Calculated properties

Calculations on CaCu2C2 (Fddd) (on the lattice of CaRu2C2) with HSE yield a computed band gap of 0.0 eV.

With HSE, we obtain for YCuAl (P-62m) a computed band gap of 0.0 eV.

With SevenNet-l3i5 (machine-learned potential), we obtain for Al2SrGe2O8 (P-3) a bulk modulus of 81 GPa.

With r²SCAN, we obtain for scandium niobate (ScNbO4) (C2/m) a formation energy of -3.4 eV per atom.

With HSE, we obtain for Ga2CdSe2Te2 (C2) a formation energy of -0.6 eV per atom.

With HISS, we obtain for calcium disulfide (CaS2) (Cmcm) a computed smallest direct gap of 3.432 eV and a hole mass (harmonic mean over directions) of 0.554 m_e.

With r²SCAN, we obtain for BiScBa2O6 (R-3) (remark: doubtful) a lowest optical phonon at the zone centre (negative if imaginary) of 34.36 cm⁻¹, a mean electronic relative permittivity of 4.638 and a long-wavelength refractive index (mean over directions) of 2.154.

With SevenNet-0 (machine-learned potential), we obtain for In3NAs2 (P3m1) a volume of 25 Å³ per atom.